Simulation summary

With rev-vdW-DF2//r2SCAN+rVV10, we obtain for the reaction O-H* + SiMe2Cl2 → O-SiMe2Cl* + HCl (first ligand exchange) on α-cristobalite SiO2(101) surface with 4.9 single silanol groups/nm² (1.63 nm² surface cell) (remark: r2SCAN+rVV10 missed its lab check on barriers) an E(TS) − E(adsorbed reactants) of 0.87 eV, a transition-state energy relative to the separated reactants of 0.38 eV, a reverse barrier from the adsorbed products of 0.89 eV and an effective activation barrier E_eff (maximum height of any state above any preceding state, desorption included) of 0.87 eV. With HSE06-D3(BJ)//r2SCAN+rVV10 with a ωB97M-V cluster correction, we obtain for the etch step (*N)2(*NH)Si(CF3) + HF(g) → (*N)2(*NH)SiF + CHF3(g) (HF replacing CF3) on β-Si3N4(0001) slab capped with 6.0 NH2/nm² and 6.0 NH/nm² (1.50 nm² supercell) (remark: r2SCAN+rVV10 missed its lab check on barriers; a higher saddle may lie on the way; a lower path may exist) an E(TS) − E(adsorbed reactants) of 2.74 eV, a transition-state energy relative to the separated reactants of 2.19 eV and a reverse barrier from the adsorbed products of 4.26 eV. With RPBE//r2SCAN+rVV10, we obtain for the etch step F2(g) → F (on a further Si) + F (on the site's neighbour Si and the site's own Si), with the surface's Si-Si (the named bond) parted (the first reaction of F2 near the Si-Si back bond of (*Si)2(*SiF)SiF; biaxially strained by -2%) on Si(100)(2×1) with two F atoms per dimer (one on each Si) (1.14 nm² supercell) (remark: r2SCAN+rVV10 missed its lab check on barriers; another bond may react more easily) an E(TS) − E(adsorbed reactants) of -0.02 eV, a transition-state energy relative to the separated reactants of 0.21 eV, an activation energy of the reverse reaction of 4.95 eV and an overall energy barrier (largest rise from any state to a later one) of 0.23 eV. Calculations on the reaction GeH2* → Ge* + H2(g) (elimination from an adsorbed fragment; the group's H leaves with one of its own H atoms) bridging neighbouring atoms of two dimers in one row (Ge and Ge) on 2×1-reconstructed Ge(001), otherwise H-terminated (surface cell area 2.56 nm²) with rev-vdW-DF2//r2SCAN+rVV10 (remark: not checked against measurements) yield a forward reaction barrier, Ea,fwd of 1.43 eV and a reverse barrier from the adsorbed products of 1.15 eV.